When the aqueous conversion of [Ga(C9H6NO)(H2O)4]²⁺ (octahedral, singlet, ligand bound by 1 phenolic O and 1 ring N) to [Ga(C9H7NO)(OH)(H2O)4]²⁺ (octahedral, singlet, ligand bound by 1 phenolic O, protonated at ring N) (balanced by liquid water; ligand, in any protonation state: 8-hydroxyquinolinate) is calculated with LC-ωPBE-D3(BJ)/SMD//B3LYP-D4 with no outer waters (remark: not checked against measurements), the standard-state Gibbs free energy change (25 °C) is 29.0 kJ/mol.
We ran r2SCAN with a full core hole on an O atom (neighbours Ga at 1.85 Å (which has 5 O), In at 2.05 Å (5 O), In at 2.12 Å (5 O); 2.39 Å from the defect) at an O vacancy (charge +2; the missing O was bonded to 3 In and 1 Ga; nearest metals In at 2.2 Å, Ga at 2.2 Å, In at 2.3 Å, In at 2.5 Å and In at 3.3 Å) in In-Ga-O in the amorphous phase (In:Ga at. ratio 3:1) (1 eV line broadening, absolute energy scale set by the measured peak of ZnO) (remark: not checked against measurements; a learned potential made the glass; the structure isn't a minimum in HSE06) and found that its O K-edge XAS peak cross-section (1st of 5 peaks) is 0.87 Mb, its peak absorption cross section at the oxygen K edge (2nd peak out of 5) is 0.68 Mb, its σ_abs at the 3rd of 5 O K-edge peaks is 0.60 Mb, its absolute height of the 4th of 5 oxygen K-edge XAS peaks is 0.58 Mb and its absolute height of the 5th of 5 oxygen K-edge XAS peaks is 0.56 Mb.
We ran DFT-r2SCAN on an extra Mo atom in amorphous GeS2 (charge 0, mean over cells) (remark: not checked against measurements; a learned potential made the glass; a saddle is unconfirmed; the guest binds to a flaw of the glass in some cells; a lower path may be missing) and found that its migration energy barrier to a distance of 10 Å, referenced to the lowest site is 2.58 eV.
When Te substituting for Cu at the Σ9 (221)[1-10] symmetric tilt grain boundary in fcc Cu (one Te atom per 0.39 nm² of boundary, pulled along its normal at 0 K with the lateral lattice held, 80-site bicrystal 5.1 Å across at its narrowest with boundaries 12 Å apart) is calculated with RPBE (remark: not checked against measurements; usually a few % past an instability), the theoretical tensile strength (peak normal stress) is 7.7 GPa.
When the gas-phase formation of SiCl(NH2)3 and HCl from SiCl2(NH2)2 and NH3 by protonolysis is calculated with CCSD(T)//ωB97X-D3(BJ), the Δ_rH(298 K) is 30.3 kJ/mol.
We ran DFT-r2SCAN on a freestanding 1.19 nm thick membrane with (101) surface orientation, made of MoSi2 in I4/mmm, No. 139 (12-atomic-layer slab, Si-terminated on both sides, unrelaxed spacing of 0.99 Å to the subsurface Mo layer, ordered O adlayer of 7.4 atoms/nm² on the top surface) and found that its O height above the topmost atom of the film is 0.81 angstrom and its minimum distance between adsorbed O and its nearest Si neighbor is 1.61 angstrom.
We ran rev-vdW-DF2 on CH2C(C)CH* → CH2CC* + CH* on Al/Ru-terminated RuAl(110) and found that its breaking C–C bond length in the transition state is 2.02 angstrom, its magnitude of the imaginary vibrational wavenumber at the saddle point, slab kept rigid is 327 cm^-1, its net charge on the adsorbate at the saddle point (Bader partitioning) is -1.58 e and its ΔE_ZPE‡ for the forward reaction is -0.07 eV.
When non-defect Si-O bond near the interface of a-SiO2 covered by a-HfO2 (1.3 Å into the amorphous SiO2 from interface 1, total charge 0, reaction: among the atoms of Si-O + NH3, a step that breaks Hf-O, Hf-O, Si-O, Si-N and N-H and forms Si-N and O-H) is calculated with r2SCAN+rVV10 (remark: one path at one site in one model; a more direct path may be much lower; may include a change elsewhere in the stack; not checked against measurements), the forward reaction barrier is 1.52 eV and the barrier height for the reverse reaction is 1.02 eV.
We ran rev-vdW-DF2 on r2SCAN+rVV10 geometries on one triplet O2 molecule in a-HfAl2O5 (remark: not checked against measurements; a learned potential made the glass; the search can miss sites where the gas takes an electron or reacts; for the intact gas, which may also react with the glass; in some cells the gas is partly an ion, which semilocal DFT favours, or the barrier is only a lower bound for its path, or a lower path may be missing, or some of the gas's spin passes to the glass, or one of the path's saddles is unconfirmed, so the barrier may be too low, or what the saddle joins is unconfirmed, or the top is approximate, as no saddle converged, or another electronic state may be lower) and found that its median percolation barrier for permeation through 5 glass cells, each measured from the free gas is 3.54 eV and its median E_a for diffusion (highest transition state on the easiest route through the glass vs. the most stable site, n = 5 cells) is 2.84 eV.
When the reaction Hf(CH3O)(MeCp)2(CH3)* + H* → Hf(CH3O)(MeCp)(CH3)* + MeCpH* on Si-terminated HfSi(210) (axes b < c < a) (MeCpH: 1-methylcyclopentadiene) is calculated with harmonic transition-state theory on optB88-vdW//rev-vdW-DF2 (remark: the same calculation in rev-vdW-DF2 missed its lab check on barriers; the path may rise further; only an estimate, as no saddle converged), the log10 of the forward rate constant in s⁻¹ at 200 °C, per site at unit coverages is -2.7, the log10 of the forward rate constant in s⁻¹ at 300 °C, per site at unit coverages is 0.2, the log10 of the forward rate constant in s⁻¹ at 400 °C, per site at unit coverages is 2.2 and the log10 k_b (s⁻¹ per site, unit coverages) at 300 °C is -4.4.
When an O atom (bonded to 3 In and 1 Ga; 2.78 Å from the defect) at an O vacancy holding two H (charge 0; as two H on metals; the missing O was bonded to 2 In and 1 Ga; nearest metals Ga at 1.7 Å, In at 2.2 Å, In at 2.2 Å, In at 3.6 Å and Ga at 3.7 Å) in In-Ga-O in the amorphous phase (In:Ga at. ratio 1:1) is calculated with DFT-r2SCAN (remark: not checked against measurements; a learned potential made the glass; with the core hole its sign may differ), the initial-state O 1s core-level binding energy shift relative to the O average in the defect-free film is 0.56 eV and the O 1s BE shift (initial state only, same atom, defective minus pristine) is 0.00 eV.
When a defect pair of Ca replacing Ga and H at an interstitial site in beta-Ga2O3 in C2/m, No. 12 (charge +1, spin 1/2, on the Ga site with 6 O at a mean 2.00 Å, about C1 symmetry, nucleus: O with 3 Ga at 1.84 to 1.98 Å, 2.78 Å from the atom with the most spin) is calculated with DFT-HSE06, the local p-channel spin population (PAW-sphere projection) is 0.061 electrons.
We ran r2SCAN+rVV10 on the reaction Cu(CF3COO)* + Cl* + CF3COOH(g) → Cu(CF3COO)2* + HCl(g) at a top Cu atom (originally bonded to 4 Cl) on CuCl2(001) (1.67 nm² cell) (remark: not checked against measurements; a lower magnetic state may exist) and found that its reaction energy of ligand uptake is 0.42 eV.
When interstitial N near the interface of SiO2 on Si3N4 (1.2 Å into the amorphous SiO2 from interface 1, bonded to 1 N at charge +3, bonded to 3 Si at charge -3) is calculated with DFT-HSE06 (remark: one site in one model; includes a wider rearrangement of the stack; the defect moves or rebonds away from this site; not converged with the cell's size; its depth differs with its charge; this method missed its lab check; includes rebonding), the mass-weighted atomic displacement on charge capture or emission, ΔQ (-1/-3) is 29.4 amu^½ Å.
We ran binary-encounter-Bethe (BEB) theory on G0W0 levels//ωB97X-D3(BJ) on gaseous HfOI2 (name: diiodooxohafnium) (remark: not checked against measurements) and found that its peak total electron-impact ionisation cross-section is 16.4 Å² and its energy of the electron-impact ionisation cross-section maximum is 61 eV.
We ran HSE06 on r2SCAN geometries on an O atom (bonded to 1 Ga and 2 Zn; 3.29 Å from the defect) at interstitial H (charge -1; as a hydroxyl; nearest metals Zn at 2.2 Å, Ga at 2.5 Å, Zn at 2.5 Å, Zn at 2.7 Å and Ga at 3.0 Å) in amorphous Ga-Zn oxide (Ga:Zn = 1:1) (remark: such values missed their lab check; a learned potential made the glass; metals trap two of the electrons) and found that its NQCC C_Q for ¹⁷O is 5.56 MHz.
We ran r2SCAN-D4/SMD//B3LYP-D4 on the formation of H2SO4 and SiH2(OH)(GeH3) from S(O)2(OH)(OOH) and SiH3(GeH3) in aqueous solution (1 M undissociated species in pure water, implicit solvent only) (remark: checked against only a few measurements) and found that its reaction free energy at 25 °C is -417.7 kJ/mol.
We ran HSE06 on r2SCAN geometries on a Ga atom (bonded to 4 O at 1.80 to 1.85 Å) in amorphous In-Ga-Zn-O (In:Ga:Zn = 1:2:1) (defect-free quenched configuration #6) (remark: such values missed their lab check; a learned potential made the glass) and found that its ⁷¹Ga quadrupole coupling constant (C_Q) is -9.0 MHz.
We ran rev-vdW-DF2 on subsurface interstitial N under the ferromagnetic Ni(111) surface (2.1 N atoms/nm², lowest-energy site within 2.15 Å below the surface) and found that its height of the nitrogen atom over the uppermost atoms of the pristine surface is -0.80 angstrom, its minimum N–Ni interatomic distance is 1.81 angstrom, its atoms-in-molecules (AIM) charge of nitrogen is -0.95 e and its Δm of the slab is -2.7 μB.
We ran PBEsol on rescaled r2SCAN geometries on cleavage on the (10-10) plane of Pd2Si in P-62m (Fe2P-type structure, cut between atomic planes 1.49 Å apart, with Pd and Si outermost on one side and Pd on the other) (remark: not checked against measurements; may depend on the slab's thickness; the slab may have begun to change phase, so it may depend on the thickness) and found that its ideal work of separation to form two surfaces relaxed with (1×1) periodicity is 3.50 J m⁻².
When an ordered monolayer of the phosphonic acid C11H26NO3P (R-PO(OH)2 → RPO3H* + ½ H2, R = 11-aminoundecyl) on pristine (111) facet of Pt (Γ = 4.28 molecules nm⁻², 2/cell) is calculated with rev-vdW-DF2 (remark: this kind of calculation missed its lab check; such changes were mostly too negative), the work function change upon coating is -2.88 eV.
When a near-interface Ge DB (three Ge back bonds) with extra Cl in GeO2/Ge(001) (0.8 Å on the germanium side of interface no. 1) is calculated with DFT-HSE06 (remark: one site in one model; the site was built around H, so may be tight; a lower structure may be missing; not checked against measurements), the binding energy of Cl relative to a free Cl atom (positive if bound), charge state 0 before and after binding is 2.74 eV, the binding energy relative to an isolated Cl atom with the Fermi level at the Ge valence band maximum (positive = bound) is 2.74 eV, the Cl binding energy with respect to the isolated atom, Fermi energy at the centre of the Ge band gap (positive if binding is favourable) is 2.47 eV and the energy gained on binding a free chlorine atom when the Fermi level lies at the conduction band minimum of germanium is 2.14 eV.
We ran r2SCAN + harmonic transition-state theory on interstitial I (I(i)) diffusion in Ni2Al3 in P-3m1, No. 164 (I on the Al site with that atom kicked out in the ground state, along the fastest diffusion direction, [001], at 1 bar I2, assuming a dilute solution and no compound formation) (remark: not checked against measurements; the lowest interstitial has a host atom off its site, which may take a high barrier to reach; in the undisturbed crystal it would dissolve less, bind to vacancies much more strongly and perhaps move faster; one saddle of the network is mostly a move of host atoms, with an assumed prefactor; reaching this path from the most stable site may cost more) and found that its log₁₀[Φ/(atoms m⁻¹ s⁻¹)] at 100 °C is -63.3, its log₁₀[Φ/(atoms m⁻¹ s⁻¹)] at 400 °C is -27.5 and its log₁₀[Φ/(atoms m⁻¹ s⁻¹)] at 800 °C is -10.7.
When the dissociation of adsorbed Ni(CO)4 into adsorbed Ni(CO)3 and CO on Si-terminated NiSi2(111) with 5.2 preadsorbed H atoms per nm² (periodic surface cell of 1.15 square nanometres) is calculated with rev-vdW-DF2 (remark: this method missed its lab check on clean surfaces' barriers; an adsorbed state may be short-lived), the barrier height from the adsorbed reactant to the transition state is 0.37 eV.
We ran HSE06 at r2SCAN's lattice on a defect pair of C replacing N and a vacant N site in w-AlN (defect charge 0, Cs point symmetry) and found that its interatomic distance d_C–Al from the defect C, averaged over 3 adjacent Al atoms is 1.884 angstrom.
We ran optB88-vdW//rev-vdW-DF2 on the reaction Ru(Me-amd)2(CO)2* → Ru(Me-amd)2(CO)* + CO* on Ru(0001) precovered with 5.7 NH per nm² (1.59 nm² cell, Me-amd: N,N'-dimethylacetamidinate) (remark: the same calculation in rev-vdW-DF2 missed its lab check on clean surfaces' barriers; the clean surface was searched harder than the layer; it binds differently on the clean surface) and found that its change in apparent activation energy relative to the clean surface, both measured from the gas phase is 1.32 eV.
When the Si–Br bond-breaking reaction in water between HF and the SiH2(SiH3)–Br cluster model of halogen-etched Si (with 3 extra explicit water molecules and 1 M etchant, via an associative route) is calculated with LC-ωPBE-D3(BJ)/SMD//B3LYP-D4 (remark: this method missed its lab check; rough, as its top isn't a saddle), the activation free energy at 25 °C (largest rise from the reactants or any earlier minimum) is 31.9 kJ/mol and the log10 of the Eyring rate constant per bond (s⁻¹) at 25 °C and 1 M etchant is 7.2.
When the oxidation of the Ge–H bond in the SiGe cluster model GeH2(SiH3)–H by ClO⁻ in water (3 additional explicit water molecules, 1 M etchant, single-step oxidation) is calculated with ωB97M-V/SMD//B3LYP-D4 (remark: this method missed its lab check; the change with temperature is unreliable; B3LYP-D4 and ωB97M-V disagree, so the saddle may be misplaced; only the oxidant's O transfer was searched, and its Cl transfer may be much faster; ωB97M-V's barriers for Ge and SiGe are far above those from measured etch rates), the activation free energy at 80 °C (largest rise from the reactants or any earlier minimum) is 142.7 kJ/mol and the log10 of the Eyring rate constant per bond (s⁻¹) at 80 °C and 1 M etchant is -8.2.
When an In atom (bonded to 5 O and 1 H; to 5 O without the defect; 1.82 Å from the defect) at interstitial H (charge -1; as H on metal; nearest metals Zn at 1.7 Å, In at 1.8 Å, Ga at 2.8 Å, Ga at 2.9 Å and Ga at 3.4 Å) in amorphous In-Ga-Zn-O (In:Ga:Zn = 1:4:1) is calculated with DFT-r2SCAN (remark: not checked against measurements; a learned potential made the glass; usually not the lowest form at this charge; without the cell's charged background, about 0.2 eV higher per unit of positive charge; with the core hole its sign may differ), the initial-state In 1s core-level binding energy shift relative to the In average in the defect-free film is -0.28 eV and the In 1s BE shift (initial state only, same atom, defective minus pristine) is -0.46 eV.
When (Sc,W)-codoped Hf0.5Zr0.5O2 in the non-polar Pbcn phase, with Sc on 6.25% and W on 3.12% of cation sites (σ = 0, single SQS configuration, Zr15Hf14Sc2WO64) is calculated with r2SCAN+rVV10 (remark: not checked against measurements), the energy relative to the polar orthorhombic Pca2_1 phase is 73.1 meV per formula unit.
When an In atom (neighbours O at 2.08, 2.12, 2.25 and 2.27 Å; H at 1.75 Å; nearest metal Ga at 3.28 Å; 1.75 Å from the defect) at an O vacancy with one H 2.9 Å away (charge -1; as H on metal; the missing O was bonded to 1 In and 2 Ga; the metals nearest to the vacant site are Ga at 1.4 Å, Ga at 1.6 Å, In at 2.2 Å, Ga at 2.8 Å and Ga at 3.5 Å) in amorphous In-Ga-Zn-O (In:Ga:Zn = 2:3:1) is calculated with LAK on r2SCAN geometries (remark: such values missed their lab check, which had only other elements; a learned potential made the glass; metals trap two of the electrons, and in HSE06 such forms are almost never as stable as charge +1), the ¹¹⁵In NMR quadrupolar coupling parameter C_Q is -361 MHz and the η (EFG) is 0.09.
When atomic Cr on a single PtSe2 sheet (1T polytype, isolated adatom) is calculated with r2SCAN+rVV10 (remark: this method missed its lab check on metal adatoms; may depend on the cell and k-mesh), the adatom binding energy relative to the free atom (negative = bound) is -1.681 eV.